Calculated properties

r2SCAN+U run on SrCo₂SbF₈ [P-1] finished: average Bader volume of Sr = 15.8 Å³, average Bader volume of Co = 12.2 Å³, average Bader volume of Sb = 15.0 Å³, average Bader volume of F = 13.8 Å³
DFT-r2SCAN run on FeNi2Rh5 [I4/mmm] finished: volume-specific absorption cross-section σ_abs/V of a small sphere in H₂O (400–700 nm) = 8.7 μm²/μm³, volume-specific absorption cross-section σ_abs/V of a small sphere in H₂O (700–1350 nm) = 2.3 μm²/μm³
DFT-r2SCAN run on HfIrPt [Cmcm] finished: volume-specific absorption cross-section σ_abs/V of a small sphere in H₂O (400–700 nm) = 10 μm²/μm³, volume-specific absorption cross-section σ_abs/V of a small sphere in H₂O (700–1350 nm) = 4.3 μm²/μm³
DFT-r2SCAN run on Y3Pd2Ag [Cmmm] finished: Y–Pd nearest-neighbor distance = 3.03 Å, Y–Ag nearest-neighbor distance = 3.07 Å
r2SCAN+rVV10 run on Gd4OsCl4 [C2/c] finished: Cl 3p electron count per atom (filled states) = 5.4, barycentre of the filled part of the Cl 3p band referenced to the valence band edge Ev = -6.24 eV
r2SCAN+rVV10 run on C₁₀H₁₂O₁₄Y₂ [P-1] finished: average Bader volume of Y = 12.1 Å³, average Bader volume of H = 4.4 Å³, average Bader volume of C = 6.4 Å³, average Bader volume of O = 15.5 Å³
DFT-r2SCAN run on SrMnPtO₆ [P312] finished: bulk modulus K = 106 GPa
DFT-r2SCAN run on AgGa3Sn [P21/m] finished: g(EF) = 0.40 per eV per atom
r2SCAN+rVV10 run on K₆ZnBi₅ [Pmmn] finished: volume per atom = 39.8 Å^3/atom
DFT-r2SCAN run on LaPt₂Sn₂ [P2₁/m] finished: g(EF) = 0.49 per eV per atom
r2SCAN+rVV10 run on Na3LiI4 [Cmmm] finished: computed bandgap energy = 4.56 eV
r2SCAN+rVV10 run on C13H15NO4S [P21] finished: hull distance = 208 meV per atom, energy of cohesion = 4.80 eV/atom, ρ_calc = 1.48 g/cm^3